| compound | space group | system | theory | remark | result | experimental value |
|---|---|---|---|---|---|---|
| Ca<sub>3</sub>NbVO<sub>8</sub> | #8 | - | PBEsol | doubtful | mean electron effective mass 3.55 m_e | - |
| alpha-silver gallium oxide | - | Ge<sub>O</sub>, sublattice concentration 1/14 | SevenNet-0 (machine-learned potential) | - | substitution energy 4.3 eV | - |
| KLiCdO<sub>2</sub> | #12 | - | BLYP | doubtful | hole mass (harmonic mean over directions) 2.548 m_e | - |
| GaAl<sub>2</sub>P<sub>3</sub> | #36 | - | PBEsol | - | volume 20 Å³/atom | - |
| Ti<sub>3</sub>Ru<sub>2</sub>Pt(101) surface | #123 | d<sub>slab</sub> = 5.9 Å | HSE06 | - | work function 3.6 eV | - |
| alpha-quartz silica | - | Pd<sub>Si</sub>, sublattice concentration 1/18 | r2SCAN | - | lattice constant a 4.973 Å; lattice constant c 5.363 Å; mean distance from the doped site to its 4 nearest neighbours 1.906 Å; change in volume per atom 1.486 % | - |
| Sc2Rh5B2Si | P4/mbm | Bi substituting for Si, 1 in 4 | vdW-DF2 | doubtful: it includes the strain energy of another functional's geometry | substitution energy 2.2 eV | - |
| Pd6AuAg | P4/mmm | Pt substituting for Pd (next to 4 Ag and 8 Pd), 1 in 24 | r2SCAN | - | density of states within about 0.4 eV of the Fermi level 1.056 states/eV per atom | - |
| Nb<sub>2</sub>V<sub>2</sub>C<sub>3</sub> | #160 | N<sub>C</sub> (site 1 of 3), sublattice concentration 1/12 | LDA | doubtful: it includes the strain energy of another functional's geometry | substitution energy -1.8 eV | - |
| MnPd<sub>14</sub>Cu | #123 | Pt<sub>Pd</sub> (site 4 of 5), sublattice concentration 1/28 | PBEsol | - | density of states within about 0.4 eV of the Fermi level 1.362 states/eV per atom; spin polarisation near the Fermi level 6.16 %; net spin moment of the cell 10.69 μB; largest spin moment on one atom 3.882 μB | - |
| SmSF | P4/nmm | - | PBEsol | - | density of states within about 0.2 eV of the Fermi level 2.965 states/eV per atom; spin polarisation near the Fermi level 99.05 %; largest spin moment on one atom 5.133 μB | - |
| Mg<sub>2</sub>RhAu | #225 | - | r2SCAN | - | density of states within about 0.4 eV of the Fermi level 0.368 states/eV per atom | - |
| YSc<sub>2</sub>O<sub>4</sub> | #63 | neutral v<sub>O</sub> (next to 4 Sc), 42-atom supercell | r2SCAN | - | density of states within about 0.4 eV of the Fermi level 0.215 states/eV per atom | - |
| Ga<sub>3</sub>PAsSb | #8 | Bi<sub>Sb</sub> (site 2 of 2), dopant: Bi, 8.33% | r2SCANh | - | theoretical widest gap near the Fermi level 0.454 eV; theoretical gap between filled and empty levels 0.454 eV | - |
| TiMnFePt | #216 | neutral v<sub>Fe</sub>, 32 atoms per supercell, pure elements as reference | r2SCAN | doubtful: it includes the strain energy of another functional's geometry | formation energy 0.5 eV | - |
| In<sub>4</sub>Ga<sub>4</sub>SSe<sub>7</sub> | #8 | - | HISS | - | theoretical widest gap near the Fermi level 1.489 eV; theoretical gap between filled and empty levels 1.489 eV | - |
| BaSrCu<sub>2</sub>Si<sub>2</sub>(11-20) surface | #164 | d<sub>slab</sub> = 8.2 Å | r2SCAN | - | mean distance to the nearest neighbour 2.602 Å; distance between the film's outermost nuclei 6.680 Å; shortest distance between two atoms 2.281 Å | - |
| CoPd<sub>3</sub>Si<sub>4</sub> | #6 | As<sub>Si</sub> (site 4 of 4), sublattice concentration 1/16 | r2SCAN+rVV10+SOC | doubtful: it includes the strain energy of another functional's geometry | substitution energy 0.6 eV | - |
| Ti<sub>6</sub>CSb<sub>2</sub>(101) surface | #225 | d<sub>slab</sub> = 4.8 Å | HSE06 | doubtful | electron affinity 4.0 eV | - |
| Tl<sub>2</sub>SnTe<sub>5</sub> | #69 | neutral Te<sub>Tl</sub> (next to 12 Te and 2 Tl), 32-atom supercell | HSE06 | - | theoretical widest gap near the Fermi level 0.609 eV; theoretical gap between filled and empty levels 0.000 eV | undoped Tl2SnTe5 (phase not stated): band gap = 0.25 eV (Seebeck curve shape) |
| Ti3TaSn2 | P-3m1 | neutral Sn-on-Ta antisite, 54-atom cell | r2SCAN | - | mean outward shift of the defect site's first shell of neighbours 0.033 Å; largest shift of a host atom 0.179 Å | - |
| Sn<sub>5</sub>Te<sub>6</sub>(110) surface | #12 | d<sub>slab</sub> = 18.6 Å | r2SCAN | - | mean distance to the nearest neighbour 2.989 Å; distance between the film's outermost nuclei 17.66 Å; shortest distance between two atoms 2.909 Å | - |
| MnAu5Zn2 | Pbam | neutral Mn-on-Zn antisite, 32-atom cell | HSE03 | - | density of states within about 0.4 eV of the Fermi level 0.272 states/eV per atom; spin polarisation near the Fermi level -11.59 %; net spin moment of the cell 22.62 μB; largest spin moment on one atom 4.504 μB | - |
| AuNi<sub>3</sub>Sn<sub>3</sub>(010) surface | #8 | d<sub>slab</sub> = 8.0 Å | r2SCAN | - | mean distance to the nearest neighbour 2.531 Å; distance between the film's outermost nuclei 6.439 Å; shortest distance between two atoms 2.471 Å | - |